First-principles data

When Mn on Hf's site in monoclinic HfO2 (space group P21/c) (net spin 3 μB at charge 0 and 4 μB at charge -1) is calculated with DD-r²SCAN (remark: such values missed their lab check), the ΔE_rel at q = 0, initial geometry q = -1 is 1.24 eV, the Huang–Rhys factor in charge state 0, starting from the geometry of charge state -1 is 28, the effective phonon frequency ħΩ for charge state 0 in the 0/-1 configuration coordinate diagram is 38 meV, the ΔE_rel at q = -1, initial geometry q = 0 is 1.41 eV, the Huang–Rhys factor in charge state -1, starting from the geometry of charge state 0 is 34 and the effective phonon frequency ħΩ for charge state -1 in the 0/-1 configuration coordinate diagram is 37 meV.
We ran HSE06 on interstitial Au in diamond cubic Si (space group Fd-3m) (net spin 0 μB at charge +1 and 1 μB at charge 0) (remark: one charge is never the lowest (negative U); from an extrapolated curve; such values missed their lab check) and found that its ΔE_rel at q = 0, initial geometry q = +1 is 0.18 eV.
When a C_{i} center in alpha-Al2O3 (spin-polarized, total moment 0 μB at charge state +4 and 1 μB at charge state +3, not the lowest-energy structure but a metastable one at charge state +3) is calculated with DD-r²SCAN (remark: the same atoms are lower as another defect; an unsure charge correction; from an extrapolated curve; such values missed their lab check), the ΔE_rel at q = +3, initial geometry q = +4 is 2.03 eV and the Huang–Rhys factor in charge state +3, starting from the geometry of charge state +4 is 40.
We ran DD-r²SCAN on interstitial Fe in 4H-SiC (space group P63mc) (net spin 3 μB at charge +1 and 2 μB at charge 0, in a metastable form at charge +1) (remark: such values missed their lab check) and found that its ΔE_rel at q = +1, initial geometry q = 0 is 0.39 eV, its Huang–Rhys factor in charge state +1, starting from the geometry of charge state 0 is 5.6, its effective phonon frequency ħΩ for charge state +1 in the +1/0 configuration coordinate diagram is 61 meV, its ΔE_rel at q = 0, initial geometry q = +1 is 0.38 eV, its Huang–Rhys factor in charge state 0, starting from the geometry of charge state +1 is 5.4 and its effective phonon frequency ħΩ for charge state 0 in the +1/0 configuration coordinate diagram is 63 meV.
We ran HSE06 on the Vac_{O}-Si_{Ga} associate in InGaZnO4 (indium gallium zinc oxide) (space group P2/m) (ordered cation arrangement, at the O site with 2 Ga and 2 Zn nearest neighbours, mean distance 1.99 Å, net magnetization 1 μB in charge state +2 and 0 μB in charge state +1, metastable structure in charge state +2) (remark: one charge is never the lowest (negative U); the pair isn't bound at some charges; such values missed their lab check) and found that its ΔE_rel at q = +2, initial geometry q = +1 is 1.28 eV, its Huang–Rhys factor in charge state +2, starting from the geometry of charge state +1 is 62, its effective phonon frequency ħΩ for charge state +2 in the +2/+1 configuration coordinate diagram is 18 meV, its ΔE_rel at q = +1, initial geometry q = +2 is 1.17 eV, its Huang–Rhys factor in charge state +1, starting from the geometry of charge state +2 is 48 and its effective phonon frequency ħΩ for charge state +1 in the +2/+1 configuration coordinate diagram is 21 meV.
We ran DD-r²SCAN on the H_{i}-Ga_{Si} associate in α-quartz SiO2 (spin magnetic moments of 0 and 1 μB in charge states 0 and -1, respectively) (remark: it has rearranged away from the named sites; one charge is never the lowest (negative U); such values missed their lab check) and found that its ΔE_rel at q = 0, initial geometry q = -1 is 3.03 eV.
When Sc on Ga's site next to a vacancy of N in wurtzite GaN (space group P63mc) (net spin 1 μB at charge +2 and 0 μB at charge +1) is calculated with HSE06 (remark: such values missed their lab check), the ΔE_rel at q = +2, initial geometry q = +1 is 0.76 eV, the Huang–Rhys factor in charge state +2, starting from the geometry of charge state +1 is 32, the effective phonon frequency ħΩ for charge state +2 in the +2/+1 configuration coordinate diagram is 20 meV, the ΔE_rel at q = +1, initial geometry q = +2 is 0.89 eV, the Huang–Rhys factor in charge state +1, starting from the geometry of charge state +2 is 33 and the effective phonon frequency ħΩ for charge state +1 in the +2/+1 configuration coordinate diagram is 24 meV.
When a F_{Se} center in α-GeSe (space group Pnma) is calculated with r²SCAN+rVV10 with HSE06 band edges (remark: unreliable, as a larger cell changes the relaxation energy greatly; this method missed its lab check on levels), the structural relaxation energy after a defect of charge 0 captures an electron is 0.46 eV.
We ran r2SCAN on a Ni_{Ga} center in cubic GaAs (spin magnetic moments of 3 and 2 μB in charge states 0 and -1, respectively) (remark: such values missed their lab check) and found that its ΔE_rel at q = 0, initial geometry q = -1 is 0.12 eV, its Huang–Rhys factor in charge state 0, starting from the geometry of charge state -1 is 8.4, its effective phonon frequency ħΩ for charge state 0 in the 0/-1 configuration coordinate diagram is 13 meV, its ΔE_rel at q = -1, initial geometry q = 0 is 0.12 eV, its Huang–Rhys factor in charge state -1, starting from the geometry of charge state 0 is 8.6 and its effective phonon frequency ħΩ for charge state -1 in the 0/-1 configuration coordinate diagram is 13 meV.
When a Fe_{i} center in β-Si3N4 (spin magnetic moments of 4 and 3 μB in charge states +2 and +1, respectively) is calculated with HISS (remark: such values missed their lab check), the ΔE_rel at q = +2, initial geometry q = +1 is 0.64 eV, the Huang–Rhys factor in charge state +2, starting from the geometry of charge state +1 is 7.2, the effective phonon frequency ħΩ for charge state +2 in the +2/+1 configuration coordinate diagram is 78 meV, the ΔE_rel at q = +1, initial geometry q = +2 is 0.63 eV, the Huang–Rhys factor in charge state +1, starting from the geometry of charge state +2 is 7.2 and the effective phonon frequency ħΩ for charge state +1 in the +2/+1 configuration coordinate diagram is 76 meV.
We ran HISS on a Vac_{Ga} center in beta-Ga2O3 (Ga site, CN = 4 (O), d_avg = 1.84 Å, M = 3 μB (q = +2), 2 μB (q = +1)) (remark: the same atoms are lower as another defect; the spin is unsure; such values missed their lab check) and found that its ΔE_rel at q = +2, initial geometry q = +1 is 1.29 eV, its Huang–Rhys factor in charge state +2, starting from the geometry of charge state +1 is 35, its effective phonon frequency ħΩ for charge state +2 in the +2/+1 configuration coordinate diagram is 32 meV, its ΔE_rel at q = +1, initial geometry q = +2 is 1.75 eV, its Huang–Rhys factor in charge state +1, starting from the geometry of charge state +2 is 45 and its effective phonon frequency ħΩ for charge state +1 in the +2/+1 configuration coordinate diagram is 35 meV.